crystal, system, functional, remark, mean internuclear distance r of the bonds taking part in the stretch [Å]
hydroxylated (101) face of α-cristobalite SiO₂ with 4.9 OH nm⁻² present as single silanols, "band of the Si-O stretch of OH bonded to Hf and Si (one mode per cell) at the reacting site after the step O-HfCl3* + H2Se → O-HfCl2(SeH)* + HCl (earlier: HfCl4 binds at O-H and loses Cl as HCl), 1.6 nm² surface cell", HSE06-D3(BJ), the product may have lower forms, 1.675
amorphous InGaZnO₄ slab bearing 6.9 OH per square nanometer of surface, "band of the O-H stretch of weakly hydrogen-bonded OH bonded to Ga (one mode per cell) at the reacting site before the step O-H* + Si2Cl6 → O-Si(SiCl3)Cl2* + HCl (SiCl3 = trichlorosilyl), 1.2 nm² surface cell", GGA-PBEsol, "one small patch, and a learned potential made the glass", 0.985